DFT results

Within r²SCAN, Na₄Ce₃PmS₈ (R3̄m, no. 166) is found to have a shortest Pm–S bond length of 2.84 Å, a shortest Ce–S bond length of 2.86 Å and a shortest Na–S bond length of 2.96 Å.

Within r2SCAN+rVV10, Au₂RuCl₆ (C2/c, no. 15) is found to have a shortest Ru–Cl bond length of 2.25 Å and a shortest Au–Cl bond length of 2.31 Å.

Ba₃Si (Pnma, no. 62) was studied in r2SCAN+rVV10, where its shortest Ba–Si bond length equals 3.30 Å.

Within r2SCAN+U, V₆F₁₃ (P1̄, no. 2) is found to have a shortest V–F bond length of 1.93 Å.

ZnAu2(SO4)4 (Fdd2) was studied in r²SCAN, where its shortest S–O bond length equals 1.43 Å, its shortest Au–O bond length equals 1.98 Å and its shortest Zn–O bond length equals 2.04 Å.

Within r²SCAN, Nb₃As (P4₂/n, no. 86) is found to have a Nb–Nb nearest-neighbor distance of 2.60 Å and a shortest Nb–As bond length of 2.61 Å.

Within r²SCAN, CaLaIrPd (F4̄3m, no. 216) is found to have a shortest Ca–Ir bond length of 3.06 Å, a shortest Ca–Pd bond length of 3.06 Å and a shortest La–Ir bond length of 3.06 Å.

ScFeGe (Pnma, no. 62) was studied in r²SCAN, where its shortest Fe–Ge bond length equals 2.50 Å and its shortest Sc–Ge bond length equals 2.75 Å.

beta-Cu2P2O7 (C2/m) was studied in r2SCAN+U, where its shortest P–O bond length equals 1.51 Å and its shortest Cu–O bond length equals 1.92 Å.

Within r²SCAN, rubidium hexafluoroiridate(V) (R3̄m, no. 166) is found to have a shortest Ir–F bond length of 1.89 Å and a shortest Rb–F bond length of 2.94 Å.

Within r²SCAN, Ca₂Pd₄GaSb₃ (P4̄m2, no. 115) is found to have a shortest Pd–Sb bond length of 2.60 Å, a shortest Pd–Ga bond length of 2.62 Å and a shortest Ca–Sb bond length of 3.35 Å.

RbPaBi₂ (R3̄m, no. 166) was studied in r2SCAN+rVV10, where its shortest Pa–Bi bond length equals 3.12 Å and its shortest Rb–Bi bond length equals 3.73 Å.

Within r²SCAN, Cs₃HoNb₂O₈ (P3̄m1, no. 164) is found to have a shortest Nb–O bond length of 1.79 Å, a shortest Ho–O bond length of 2.26 Å and a shortest Cs–O bond length of 2.85 Å.

Within r²SCAN, NbPd₃Al₂ (P4/mmm, no. 123) is found to have a shortest Pd–Al bond length of 2.58 Å and a shortest Nb–Pd bond length of 2.89 Å.

Within r2SCAN+rVV10, LiTl₂GeCl₅ (Cmc2₁, no. 36) is found to have a shortest Li–Cl bond length of 2.32 Å, a shortest Ge–Cl bond length of 2.39 Å and a shortest Tl–Cl bond length of 3.06 Å.

Within r2SCAN+rVV10, C₁₂H₁₆B₂CaO₆ (P1̄, no. 2) is found to have a shortest H–O bond length of 0.96 Å, a shortest H–C bond length of 1.08 Å, a C–C nearest-neighbor distance of 1.39 Å, a shortest B–O bond length of 1.45 Å and a shortest Ca–O bond length of 2.33 Å.

Ni₁₂IrPt₃ (P4/mmm, no. 123) was studied in r²SCAN, where its shortest Ni–Ir bond length equals 2.54 Å, its Ni–Ni nearest-neighbor distance equals 2.54 Å and its shortest Ni–Pt bond length equals 2.55 Å.

LiNpN₂ (I4₁/amd, no. 141) was studied in r²SCAN, where its shortest Li–N bond length equals 2.23 Å and its shortest Np–N bond length equals 2.23 Å.

Within r²SCAN, SrPd₂SnSb (P4/nmm, no. 129) is found to have a shortest Pd–Sb bond length of 2.64 Å, a shortest Pd–Sn bond length of 2.71 Å and a shortest Sr–Sb bond length of 3.48 Å.

W₃Al₄ (I4/mmm, no. 139) was studied in r²SCAN, where its W–W nearest-neighbor distance equals 2.67 Å and its shortest W–Al bond length equals 2.69 Å.

Within r2SCAN+rVV10, C₂H₈CdCl₂N₄S₂ (Pmn2₁, no. 31) is found to have a shortest N–H bond length of 1.01 Å, a shortest C–N bond length of 1.32 Å, a shortest C–S bond length of 1.72 Å, a shortest H–Cl bond length of 2.23 Å and a shortest Cd–S bond length of 2.51 Å.

Within r2SCAN+rVV10, C14H6Br2S4 (P21/c) is found to have a shortest C–H bond length of 1.08 Å, a C–C nearest-neighbor distance of 1.37 Å, a shortest C–S bond length of 1.71 Å and a shortest C–Br bond length of 1.88 Å.

Li₆PuO₆ (R3̄m, no. 166) was studied in r2SCAN+U, where its shortest Li–O bond length equals 1.94 Å and its shortest Pu–O bond length equals 2.08 Å.

Al(NO₃)(SeO₄)·7H₂O (P1̄, no. 2) was studied in r2SCAN+rVV10, where its shortest H–O bond length equals 0.97 Å, its shortest N–O bond length equals 1.25 Å, its shortest Se–O bond length equals 1.65 Å and its shortest Al–O bond length equals 1.86 Å.